First-principles data

r²SCAN+U run on ZrV3O8 (Pc) finished: net moment = 0.25 μB per atom
r2SCAN run on SmLaO2Te (No. 156), temperature: 300 finished: lattice thermal conductivity in its best direction at 300 K by the Boltzmann equation in r2SCAN = 8.01 W/(m K), mean lattice thermal conductivity with one isotope of each element at 300 K by the Boltzmann equation in r2SCAN = 7.81 W/(m K), share of the heat-carrying phonons' scattering that is by four-phonon collisions at 300 K by the Boltzmann equation in r2SCAN = 6.0 %, free path beyond which half of the heat is carried at 300 K by the Boltzmann equation in r2SCAN = 30.6 nm, lattice thermal conductivity along a at 300 K by the Boltzmann equation in r2SCAN = 7.41 W/(m K), lattice thermal conductivity along b at 300 K by the Boltzmann equation in r2SCAN = 7.41 W/(m K)
r2SCAN run on TiScTe2 (No. 164) finished: bulk modulus = 63 GPa
AMSET without the carriers' screening of phonons (r²SCAN's bands fitted to HSE06's, with spin-orbit coupling) run on ordered K0.5Na0.5GaSb4 (No. 31), temperature: 600, bands: hse06, carriers: electrons, doping: 19 finished: share of polar phonons in the pure crystal's scattering of electrons at 600 K = 78 %, rate at which polar phonons scatter electrons in the pure crystal at 600 K = 53.2 per ps, conductivity with 10¹⁹ electrons per cm³ at 600 K by AMSET = 101 S/cm, Seebeck coefficient with 10¹⁹ electrons per cm³ at 600 K by AMSET = -373 μV/K
r²SCAN+U run on OsCuRb2O6 (No. 139) finished: energy above competing phases = 118 meV/atom
r2SCAN run on PtThSb3 (No. 57), (1 1 0) face finished: surface energy = 0.66 J/m²
G0W0 from r²SCAN run on Zr4O7F (No. 215) finished: narrowing of the bands at the Fermi level by G0W0 from r2SCAN = 4 %, occupied bandwidth by G0W0 from r2SCAN = 0.37 eV, quasiparticle weight Z at the Fermi level by G0W0 from r2SCAN = 0.50
r²SCAN+rVV10 run on Zn2Pt3Te (No. 139) finished: energy of formation = -0.46 eV per atom
r²SCAN+rVV10 run on BNSe (No. 4) finished: density = 3.70 g/cm³, energy above competing phases = 9 meV/atom, cohesive energy = 5.53 eV/atom
r2SCAN run on V3Zn3Na4O12Cl (No. 173) finished: energy of formation = -2.22 eV per atom
r²SCAN+U run on TiCuGdLaO6 (No. 11) (remark: without LO-TO splitting) finished: top optical phonon = 728 cm⁻¹
HSE06 run on phenakite-type Be2GeO4 finished: calculated least direct gap = 6.15 eV